First-principles data

pair of neutral Cd and Re atoms in vacuum, lowest electronic state found, spin-unrestricted / scalar-relativistic r2SCAN / expectation value of the total spin-squared operator S² at r = 0.9 Å 3.76 / expectation value of the total spin-squared operator S² at r = 1 Å 3.76 / expectation value of the total spin-squared operator S² at r = 1.1 Å 3.76 / expectation value of the total spin-squared operator S² at r = 1.2 Å 3.76 / expectation value of the total spin-squared operator S² at r = 1.3 Å 3.76 / expectation value of the total spin-squared operator S² at r = 1.4 Å 3.76
pair of neutral Li and Ge atoms in vacuum, lowest electronic state found, spin-unrestricted / scalar-relativistic r2SCAN / expectation value of the total spin-squared operator S² at r = 0.07 Å 0.76 / expectation value of the total spin-squared operator S² at r = 0.1 Å 0.76 / expectation value of the total spin-squared operator S² at r = 0.125 Å 0.76 / expectation value of the total spin-squared operator S² at r = 0.15 Å 0.76 / expectation value of the total spin-squared operator S² at r = 0.2 Å 0.76 / expectation value of the total spin-squared operator S² at r = 0.25 Å 0.76
pair of neutral N and Ne atoms in vacuum, lowest electronic state found, spin-unrestricted / scalar-relativistic r2SCAN / expectation value of the total spin-squared operator S² at r = 0.07 Å 0.76 / expectation value of the total spin-squared operator S² at r = 0.1 Å 0.76 / expectation value of the total spin-squared operator S² at r = 0.125 Å 0.77 / expectation value of the total spin-squared operator S² at r = 0.15 Å 0.77 / expectation value of the total spin-squared operator S² at r = 0.2 Å 0.80 / expectation value of the total spin-squared operator S² at r = 0.25 Å 3.76
pair of neutral Cd and Os atoms in vacuum, lowest electronic state found, spin-unrestricted / scalar-relativistic r2SCAN / expectation value of the total spin-squared operator S² at r = 2.6 Å 6.07
an isolated pair of neutral Ba and Lu atoms, lowest electronic state found, spin-unrestricted / scalar-relativistic r2SCAN / expectation value of the total spin-squared operator S² at r = 0.9 Å 0.76 / expectation value of the total spin-squared operator S² at r = 1 Å 0.76 / expectation value of the total spin-squared operator S² at r = 1.1 Å 0.76 / expectation value of the total spin-squared operator S² at r = 1.2 Å 0.75 / expectation value of the total spin-squared operator S² at r = 1.3 Å 8.77 / expectation value of the total spin-squared operator S² at r = 1.4 Å 8.76
pair of neutral Ru and Xe atoms in vacuum, lowest electronic state found, spin-unrestricted / scalar-relativistic r2SCAN / expectation value of the total spin-squared operator S² at r = 0.8 Å 0.00 / expectation value of the total spin-squared operator S² at r = 0.9 Å 0.00 / expectation value of the total spin-squared operator S² at r = 1 Å 0.00 / expectation value of the total spin-squared operator S² at r = 1.1 Å 0.00 / expectation value of the total spin-squared operator S² at r = 1.2 Å 0.00 / expectation value of the total spin-squared operator S² at r = 1.3 Å 2.01
pair of neutral Na and Re atoms in vacuum, lowest electronic state found, spin-unrestricted / scalar-relativistic r2SCAN / expectation value of the total spin-squared operator S² at r = 2 Å 6.13 / expectation value of the total spin-squared operator S² at r = 2.2 Å 6.14 / expectation value of the total spin-squared operator S² at r = 2.4 Å 6.17 / expectation value of the total spin-squared operator S² at r = 2.6 Å 6.22
pair of neutral Mo and Bi atoms in vacuum, lowest electronic state found, spin-unrestricted / scalar-relativistic r2SCAN / expectation value of the total spin-squared operator S² at r = 0.9 Å 0.75 / expectation value of the total spin-squared operator S² at r = 1 Å 0.75 / expectation value of the total spin-squared operator S² at r = 1.1 Å 0.75 / expectation value of the total spin-squared operator S² at r = 1.2 Å 0.75 / expectation value of the total spin-squared operator S² at r = 1.3 Å 0.75 / expectation value of the total spin-squared operator S² at r = 1.4 Å 0.75